{"compound": "Sc4ZnAl3", "space_group": "R-3m", "system": "(11-20) surface", "method": "r2SCAN meta-GGA", "surface energy [J m⁻²]": 1.43}
{"compound": "Zr-Pd-In compound ZrPd8In7", "space_group": "Pm-3m, #221", "system": "(321) slab", "method": "r2SCAN meta-GGA", "surface energy [J m⁻²]": 1.10}
{"compound": "Mg-Pd-Au compound Mg2Pd3Au", "space_group": "Cmmm, #65", "system": "(100) slab", "method": "r2SCAN meta-GGA", "surface energy [J m⁻²]": 1.39}
{"compound": "barium telluride (BaTe3)", "space_group": "P-421m, #113", "system": "(210) slab", "method": "r2SCAN meta-GGA", "surface energy [J m⁻²]": 0.34}
{"compound": "cesium palladium arsenide (Cs2PdAs2)", "space_group": "Cmcm, #63", "system": "(100) slab", "method": "r2SCAN+rVV10", "surface energy [J m⁻²]": 0.44}
{"compound": "Cd3Se2S", "space_group": "Cmc21, #36", "system": "(010) slab", "method": "r2SCAN+rVV10", "surface energy [J m⁻²]": 0.46}
{"compound": "Zr6ON5", "space_group": "C2/m, #12", "system": "(10-1) slab", "method": "r2SCAN meta-GGA", "surface energy [J m⁻²]": 1.53}
{"compound": "lanthanum niobium oxide (LaNb3O9)", "space_group": "P21/m, #11", "system": "(10-1) slab", "method": "r2SCAN meta-GGA", "surface energy [J m⁻²]": 0.52}
{"compound": "lanthanum palladium silicide (La2Pd3Si)", "space_group": "R-3m, #166", "system": "(01-12) slab", "method": "r2SCAN meta-GGA", "surface energy [J m⁻²]": 1.00}
{"compound": "Zr-Ru compound Zr3Ru", "space_group": "I-42m, #121", "system": "(411) slab", "method": "r2SCAN meta-GGA", "surface energy [J m⁻²]": 1.79}
{"compound": "Y3Ge5", "space_group": "Fdd2", "system": "(011) surface", "method": "r2SCAN meta-GGA", "surface energy [J m⁻²]": 0.92}
{"compound": "sillimanite (Al2SiO5)", "system": "(010) slab", "method": "r2SCAN+rVV10", "surface energy [J m⁻²]": 0.95}
{"compound": "vanadium boride (V2B3)", "space_group": "Cmcm, #63", "system": "(111) slab", "method": "r2SCAN meta-GGA", "surface energy [J m⁻²]": 2.97}
{"compound": "MgCdSi2P4", "space_group": "I-4, #82", "system": "(102) slab", "method": "r2SCAN meta-GGA", "surface energy [J m⁻²]": 0.88}
{"compound": "Ag3Te2S", "space_group": "Cmcm", "system": "(100) surface", "method": "r2SCAN+rVV10", "surface energy [J m⁻²]": 0.34}
{"compound": "indium hafnium sulfide (In2HfS3)", "space_group": "P21/m, #11", "system": "(20-1) slab", "method": "r2SCAN meta-GGA", "surface energy [J m⁻²]": 0.11}